Simulation summary

PET-MAD-S 1.6+D3(BJ) (machine-learned potential) run on MgZnSe2 (space group P-6m2) (remark: without LO-TO splitting) finished: highest Γ-point phonon frequency = 322 cm⁻¹
HSE06+D3(BJ) run on C10H16N2O3S4 (space group C2/c) (remark: without LO-TO splitting) finished: highest Γ-point phonon frequency = 3385 cm⁻¹
PET-OMat-S (machine-learned potential) run on Au2Ag2In (space group C2/c, monoclinic) (remark: without LO-TO splitting) finished: highest Γ-point phonon frequency = 148 cm⁻¹
rVV10 run on V2Se5 (space group Pmmn) (remark: without LO-TO splitting) finished: highest Γ-point phonon frequency = 439 cm⁻¹
PBEsol run on Si3As4 (space group P-43m) (remark: without LO-TO splitting) finished: highest Γ-point phonon frequency = 423 cm⁻¹
PET-MAD-S 1.6 (machine-learned potential) run on V2ZrTaW4Si4 (space group Amm2, orthorhombic) (remark: without LO-TO splitting) finished: highest Γ-point phonon frequency = 463 cm⁻¹
r2SCAN run on NaAlSi (space group P4/nmm, tetragonal), (001) biaxial strain, ε = +2% (remark: without LO-TO splitting) finished: highest Γ-point phonon frequency = 397 cm⁻¹
PET-MAD-S 1.6 (machine-learned potential) run on AuZn5 (space group F-43m) (remark: without LO-TO splitting) finished: highest Γ-point phonon frequency = 321 cm⁻¹
SevenNet-0 (machine-learned potential) run on CoCu (space group C2, monoclinic) (remark: without LO-TO splitting) finished: highest Γ-point phonon frequency = 253 cm⁻¹
PET-MAD-S 1.6+D3(BJ) (machine-learned potential) run on W4Se5O3 (space group Cm) (remark: without LO-TO splitting) finished: highest Γ-point phonon frequency = 576 cm⁻¹
r²SCAN+D3(BJ) run on SnZnSe2 (space group P3m1, trigonal) (remark: without LO-TO splitting) finished: highest Γ-point phonon frequency = 266 cm⁻¹
rVV10 run on ZrV4Se10 (space group P-3m1, trigonal) (remark: without LO-TO splitting) finished: highest Γ-point phonon frequency = 283 cm⁻¹